Simulation summary

compound & space group & method & computed E$_g$ [eV] \\
\hline
Al$_5$In$_3$Sb$_8$ & P3m1, No. 156 & r2SCAN & 0.67 \\